DFT results

Crystal & Space group & System & Theory & Remark & Result \\
\hline
PtTe & R$\bar{3}$m, No. 166 & $\mathrm{Se_{Pt}}$, sublattice concentration 1/14 & rev-vdW-DF2 & doubtful: it includes the strain energy of another functional's geometry & substitution energy E$_{sub}$ 0.86 eV \\
Sc3PdAl3Si2 & P-62m & (10-10) surface, 11.4 Å film & WC & - & calculated bandgap energy 0.00 eV \\